Task: estimate the r2SCAN ΔSCF result for amorphous In-Ga-Zn oxide (In:Ga:Zn = 1:1:2) (defect-free) (remark: such values missed their lab check; a learned potential made the glass).
Answer: mean O 1s minus Ga 2p BE difference, change relative to crystalline β-Ga$_2$O$_3$ (average of 8 quenched samples) -0.25 eV, shift in the mean O 1s − Ga 2p binding-energy difference vs. crystalline β-Ga$_2$O$_3$, minimum over 8 quenched samples -0.34 eV, ΔΔE_B(O 1s − Ga 2p), atom-averaged, relative to crystalline β-Ga$_2$O$_3$, highest of 8 quenched samples -0.09 eV, 1σ spread of the change in the mean binding energy difference (O 1s − Ga 2p) across 8 quenched samples 0.08 eV, sample-minus-crystalline In$_2$O$_3$ shift in the mean O 1s − In 3d binding-energy difference, averaged over 8 quenched samples 0.14 eV and sample-minus-crystalline In$_2$O$_3$ shift in the mean O 1s − In 3d binding-energy difference, min over 8 quenched samples 0.10 eV

Task: estimate the HSE06 ΔSCF on r2SCAN geometries result for an amorphous oxide with a metal composition of In:Ga:Zn = 1:2:1 (no defects introduced) (remark: such values missed their lab check; a learned potential made the glass).
Answer: mean O 1s minus Ga 2p BE difference, change relative to crystalline β-Ga$_2$O$_3$ (average of 8 quenched samples) -0.24 eV, shift in the mean O 1s − Ga 2p binding-energy difference vs. crystalline β-Ga$_2$O$_3$, minimum over 8 quenched samples -0.29 eV, ΔΔE_B(O 1s − Ga 2p), atom-averaged, relative to crystalline β-Ga$_2$O$_3$, highest of 8 quenched samples -0.16 eV, 1σ spread of the change in the mean binding energy difference (O 1s − Ga 2p) across 8 quenched samples 0.04 eV, sample-minus-crystalline In$_2$O$_3$ shift in the mean O 1s − In 3d binding-energy difference, averaged over 8 quenched samples 0.18 eV and sample-minus-crystalline In$_2$O$_3$ shift in the mean O 1s − In 3d binding-energy difference, min over 8 quenched samples 0.04 eV